Formula  Space group  Case  Theory  Remark  Result
diamond cubic Si  Fd-3m  interstitial F next to interstitial O, charge +1, C1 but nearly Cs symmetry, local vibrational mode: the 2nd highest of 3  HSE06 at r2SCAN's lattice  -  harmonic vibrational frequency (64-site supercell, single k-point) 723 cm-1
low quartz (SiO2)  -  carbon-on-silicon substitution complexed with a germanium-on-silicon substitution (C_Si–Ge_Si), charge +1, C1 symmetry, local vibrational mode: the highest of 2  HSE06 at r2SCAN's lattice  its lab check passed, but had no case like this  harmonic vibrational frequency 1567 cm-1